GeLi2MgO4 in C2/m, No. 12; SevenNet-l3i5 (machine-learned potential); K_0 110 GPa
ordered Mg0.5Zn0.5S0.5Se0.5 in P3m1, No. 156, at the lattice parameters of CdZnSSe; HSE06@PBE; calculated band gap 2.58 eV
ordered Sn0.25Ge0.75 in P3m1, No. 156, +1.5% [1-100]/[0001] shear strain; GGA-PBE; avg. NN distance r_NN 2.549 Å; minimum first-shell distance around Sn 2.624 Å; largest Sn–ligand distance in the first coordination shell 2.694 Å
Cr2N2NbW in P4/nmm, No. 129, P4/nmm ordering, 0% unlike pairs; WC; electronic DOS in a window of about ±0.4 eV centered on the Fermi energy 0.473 states/eV per atom